Formula & Space group & Case & Theory & Remark & Result \\
\hline
(100) La5NiTe2 surface & Pbam & 4.0 Å thick film & GGA-PBEsol & - & work function 2.77 eV \\
CaS2O6 & R3 & - & LDA & doubtful: it includes the strain energy of another functional's geometry & formation energy -2.04 eV per atom \\